Q: What does LDA give for Ta5Pt3 (Cmmm)?
A: The D(E) averaged from about 0.2 eV below to about 0.2 eV above E_F is 0.771 states/eV per atom.

Q: What does SCAN give for B2 PdCu (Pm-3m) (at a pressure of 12 GPa)?
A: The D(E) averaged from about 0.2 eV below to about 0.2 eV above E_F is 0.843 states/eV per atom and the Fermi-surface average of v_F is 3.482 10⁵ m/s.

Task: estimate the optB86b-vdW result for Zr5Mo2 (I4/mmm).
Answer: D(E) averaged from about 0.2 eV below to about 0.2 eV above E_F 1.583 states/eV per atom

Task: estimate the r²SCAN result for Co7In (Fm-3m) (lattice fixed to that of Rh7In).
Answer: D(E) averaged from about 0.2 eV below to about 0.2 eV above E_F 1.041 states/eV per atom, DOS spin polarization near E_F -67.96 % and largest local spin magnetic moment μ_spin 2.047 μB

Q: What does GGA-PBEsol give for RhNi3 (I4/mmm)?
A: The D(E) averaged from about 0.2 eV below to about 0.2 eV above E_F is 1.430 states/eV per atom, the Fermi-surface average of v_F is 2.398 10⁵ m/s, the DOS spin polarization near E_F is -36.36 %, the Hill shear modulus is 110.5 GPa, the aggregate Young's modulus Y (VRH) is 287.0 GPa and the elastic stiffness c11 is 325.6 GPa.

Task: estimate the r2SCAN+rVV10 result for ScZrO (P4/nmm).
Answer: D(E) averaged from about 0.2 eV below to about 0.2 eV above E_F 0.656 states/eV per atom

Q: What does SCAN give for Y2ZnAl (P4/mmm)?
A: The D(E) averaged from about 0.2 eV below to about 0.2 eV above E_F is 0.527 states/eV per atom and the Fermi-surface average of v_F is 4.083 10⁵ m/s.

Task: estimate the SCAN result for LaNiCu2 (R-3m) (lattice fixed to that of SrNiCu2).
Answer: D(E) averaged from about 0.2 eV below to about 0.2 eV above E_F 0.831 states/eV per atom and Fermi-surface average of v_F 2.741 10⁵ m/s

Q: What does BEEF-vdW give for VS2 (P63mc) (remark: doubtful: it relaxed to a cell whose proportions differ from the given one's by over 8%)?
A: The D(E) averaged from about 0.2 eV below to about 0.2 eV above E_F is 0.515 states/eV per atom, the DOS spin polarization near E_F is -0.71 % and the largest local spin magnetic moment μ_spin is 0.604 μB.

Q: What does WC give for BaTlS6I (P-6m2) (remark: doubtful)?
A: The D(E) averaged from about 0.2 eV below to about 0.2 eV above E_F is 0.302 states/eV per atom.

Task: estimate the optB88-vdW result for V5Ru (Cmmm).
Answer: D(E) averaged from about 0.2 eV below to about 0.2 eV above E_F 0.950 states/eV per atom

Q: What does HSE give for ZrAgCu4 (F-43m)?
A: The D(E) averaged from about 0.2 eV below to about 0.2 eV above E_F is 0.414 states/eV per atom.

Task: estimate the SCAN+rVV10 result for Ti2VMo2 (R-3m).
Answer: D(E) averaged from about 0.2 eV below to about 0.2 eV above E_F 1.228 states/eV per atom

Q: What does mBEEF give for V3Rh (Pm-3n) (remark: doubtful: the average over energy may be far from the value at the Fermi level itself, and can even change the other way)?
A: The D(E) averaged from about 0.2 eV below to about 0.2 eV above E_F is 0.639 states/eV per atom.

Q: What does rev-vdW-DF2 give for Ge2SSe2Te (P3m1)?
A: The D(E) averaged from about 0.2 eV below to about 0.2 eV above E_F is 0.451 states/eV per atom.

Q: What does PBEsol+D3(BJ) give for hcp Ag (P63/mmc) (+0.75% shear strain between [11-20] and [0001])?
A: The D(E) averaged from about 0.2 eV below to about 0.2 eV above E_F is 0.275 states/eV per atom, the Fermi-surface average of v_F is 13.36 10⁵ m/s, the energy relative to the unstrained structure is 0.018 meV per atom and the shear stress is 0.160 GPa.

Task: estimate the HSE result for NiAu4Ag (P4/mmm) (under +4.5% shear between [100] and [001]).
Answer: D(E) averaged from about 0.2 eV below to about 0.2 eV above E_F 0.316 states/eV per atom, energy relative to the unstrained structure 3.750 meV per atom and shear stress 2.038 GPa

Q: What does rSCAN give for ordered Sn0.375Ge0.625 (Cm)?
A: The D(E) averaged from about 0.2 eV below to about 0.2 eV above E_F is 0.041 states/eV per atom.

Task: estimate the GGA-PBEsol result for CdRh2In (Fm-3m).
Answer: D(E) averaged from about 0.2 eV below to about 0.2 eV above E_F 0.359 states/eV per atom and Fermi-surface average of v_F 6.080 10⁵ m/s

Task: estimate the HSE result for La3In2Ga (P-3m1) (-0.75% [11-20] uniaxial strain).
Answer: D(E) averaged from about 0.2 eV below to about 0.2 eV above E_F 0.334 states/eV per atom, energy relative to the unstrained structure 0.347 meV per atom and uniaxial stress (+ tensile, − compressive) -0.535 GPa

Task: estimate the HSE result for FeSi2 (Fm-3m) (+2.4% biaxial strain in the (001) plane).
Answer: D(E) averaged from about 0.2 eV below to about 0.2 eV above E_F 0.627 states/eV per atom, Fermi-surface average of v_F 5.610 10⁵ m/s, energy relative to the unstrained structure 7.068 meV per atom and avg. in-plane stress (+ = tension) 3.681 GPa

Task: estimate the LDA result for ErAu5 (F-43m).
Answer: D(E) averaged from about 0.2 eV below to about 0.2 eV above E_F 3.321 states/eV per atom, DOS spin polarization near E_F -87.69 % and largest local spin magnetic moment μ_spin 2.392 μB

Task: estimate the LDA result for PdSnBi2 (Cmmm).
Answer: D(E) averaged from about 0.2 eV below to about 0.2 eV above E_F 0.561 states/eV per atom

Q: What does r2SCAN+D3(BJ) give for LaAuZn2Al (Imm2)?
A: The D(E) averaged from about 0.2 eV below to about 0.2 eV above E_F is 0.534 states/eV per atom.

Q: What does AM05 give for B4N2AsP (Pm)?
A: The D(E) averaged from about 0.2 eV below to about 0.2 eV above E_F is 0.038 states/eV per atom.

Q: What does BEEF-vdW give for W2Nb2CN3 (Amm2)?
A: The D(E) averaged from about 0.2 eV below to about 0.2 eV above E_F is 0.283 states/eV per atom.

Q: What does rMS-RPBEl give for ScHf3Zr2 (P-62m)?
A: The D(E) averaged from about 0.2 eV below to about 0.2 eV above E_F is 0.654 states/eV per atom.

Q: What does optB88-vdW give for Zn3Al (C2/m) (+2% biaxial strain in the (010) plane, other dimensions held)?
A: The D(E) averaged from about 0.2 eV below to about 0.2 eV above E_F is 0.302 states/eV per atom and the Fermi-surface average of v_F is 13.62 10⁵ m/s.

Q: What does GGA-PBEsol give for PdAg7 (Fm-3m) (lattice fixed to that of PdZn7)?
A: The D(E) averaged from about 0.2 eV below to about 0.2 eV above E_F is 0.236 states/eV per atom.

Q: What does GGA-PBEsol give for TaNb4Mo (Cmmm) (-1% [100] uniaxial strain)?
A: The D(E) averaged from about 0.2 eV below to about 0.2 eV above E_F is 1.173 states/eV per atom, the energy relative to the unstrained structure is 1.015 meV per atom and the uniaxial stress (+ tensile, − compressive) is -1.842 GPa.

Task: estimate the r2SCAN+rVV10 result for IrSn2 (I4/mcm) (lattice fixed to that of CoSn2).
Answer: D(E) averaged from about 0.2 eV below to about 0.2 eV above E_F 0.271 states/eV per atom

Q: What does LDA give for MnPb (P213)?
A: The D(E) averaged from about 0.2 eV below to about 0.2 eV above E_F is 0.762 states/eV per atom, the DOS spin polarization near E_F is -48.95 % and the largest local spin magnetic moment μ_spin is 4.163 μB.